SiCl₃N(CH₃)₂(ads) → SiCl₂N(CH₃)₂(ads) + Cl(ads) on Si-terminated Mo₃Si(110) by rev-vdW-DF2 (remark: this method missed its lab check; an adsorbed state has a lower form, perhaps behind a barrier) => barrier height from the adsorbed reactant to the transition state 0.40 eV
the reaction Mo((CH3)3CN)2(N(CH3)2)2* → Mo(CH3C(CH2)(CH3)N)((CH3)3CN)(N(CH3)2)2* + H* on Mo/N-terminated β-Mo2N(001) by rev-vdW-DF2 (remark: this method missed its lab check; the program warned about an electronic state) => barrier height from the adsorbed reactant to the transition state 0.73 eV, E_a,app (from the gas-phase reactant) -4.73 eV
the reaction AlClI* → AlCl* + I* on Al/Rh-terminated RhAl(110) by optB88-vdW//rev-vdW-DF2 (remark: the same calculation in rev-vdW-DF2 missed its lab check; a pose with a barely broken bond is lower; DFT didn't follow the whole path) => barrier height from the adsorbed reactant to the transition state 0.03 eV
surface reaction CH₃CH₂OH_ads → CH₃CH₂O_ads + H_ads on single-crystal Cu(111) by RPBE//rev-vdW-DF2 (remark: the reactant is unbound in this method, so this means little) => barrier height from the adsorbed reactant to the transition state 1.31 eV
surface reaction SiFCH₃_ads → CH₃_ads + SiF_ads on tetragonal MoSi₂(112), Si termination by rev-vdW-DF2 (remark: this method missed its lab check) => barrier height from the adsorbed reactant to the transition state 1.15 eV
SiCl₂F* dissociation to SiClF* + Cl* on Ni-terminated δ-Ni₂Si(100) (cell axes ordered b < a < c) by r2SCAN+rVV10//rev-vdW-DF2 (remark: the same calculation in rev-vdW-DF2 missed its lab check; only an estimate, as no saddle converged) => barrier height from the adsorbed reactant to the transition state 0.07 eV
SiH₃SiH(ads) → SiH₃(ads) + SiH(ads) on C54-phase TiSi₂(111) with Si termination by r2SCAN+rVV10//rev-vdW-DF2 (remark: the same calculation in rev-vdW-DF2 missed its lab check; the saddle has no imaginary mode on a rigid slab) => barrier height from the adsorbed reactant to the transition state 0.28 eV
splitting of Al(CH₂CHCH₂)(CH₃)₂* into Al(CH₂CHCH₂)(CH₃)* + CH₃* on the mixed aluminum/cobalt-terminated CoAl(110) surface by r2SCAN+rVV10//rev-vdW-DF2 (remark: the same calculation in rev-vdW-DF2 missed its lab check; a bond is so stretched that an adsorbate may be little more than its pieces; the path may not begin at the reactant's pose; the slab's lower magnetic state isn't used) => barrier height from the adsorbed reactant to the transition state 0.22 eV